Compound & Symmetry & System & Theory & Remark & Formation energy per atom [eV atom⁻¹] \\
\hline
tetragonal Mg₃IrAu₂ & No. 123 & - & r²SCAN & - & -0.53 \\
orthorhombic Rh₄CuNi₃Al₄ & No. 38 & - & vdW-DF & doubtful: it includes the strain energy of another functional's geometry & -0.26 \\
tetragonal Hf₂Pt₂AlSb & No. 122 & - & r²SCAN & - & -1.12 \\
monoclinic Sb₂TaVO₈ & No. 8 & - & MS0 & - & -2.11 \\
TiPt8 & I4/mmm & - & PET-OMAD-S (machine-learned potential) & - & -0.46 \\
triclinic PdPtSn₂S₈ & No. 2 & - & HSE06+D3(BJ) & - & -0.51 \\
tetragonal Ag₂CuSbSe₄ & No. 121 & - & GGA-PBEsol & - & -0.08 \\
Co23B6 & Fm-3m & - & mBEEF & doubtful: it includes the strain energy of another functional's geometry & -0.11 \\
trigonal CeH₂P₂O₆ & No. 164 & sheet, layer count 1 & rVV10 & - & -2.13 \\
Fe2Ni3 & C2/m & - & MACE-MPA-0 (machine-learned potential) & - & -0.04 \\
orthorhombic Ag₂GeTe₃ & No. 36 & - & PET-OMat-S+D3(BJ) (machine-learned potential) & - & 0.01 \\
Mn2AlO6 & P-31m & - & r²SCAN & - & -2.16 \\
Sn3PbSe2Te2 & Fmm2 & - & PET-OMat-S (machine-learned potential) & - & -0.37 \\
orthorhombic K₃Ag₂F₇ & No. 68 & - & GGA-PBEsol & - & -1.98 \\
hexagonal HfPo & No. 194 & - & HSE & doubtful: it includes the strain energy of another functional's geometry & -0.25 \\
HfAg8 & I4/mmm & - & MACE-MPA-0 (machine-learned potential) & - & 0.03 \\
monoclinic SrAg₃Ga₂ & No. 12 & - & PET-OMat-S (machine-learned potential) & - & -0.25 \\
rhombohedral BaIrGa₂ & No. 166 & - & LDA & doubtful: it includes the strain energy of another functional's geometry & -0.48 \\
tetragonal TiAuAl₂ & No. 123 & - & PET-OMat-S (machine-learned potential) & - & -0.52 \\
ScCu5 & P6/mmm & - & LDA & - & -0.13 \\
OsHBr2Cl4 & C2/m & - & LDA & doubtful & -0.81 \\
monoclinic CsNaZnS₂ & No. 15 & - & HSE & - & -1.13 \\
orthorhombic Ta₄TiC₅ & No. 71 & - & GAM & doubtful: it includes the strain energy of another functional's geometry & -0.12 \\
monoclinic Mn₂CoNi₁₂ & No. 12 & - & r²SCAN & - & -0.02 \\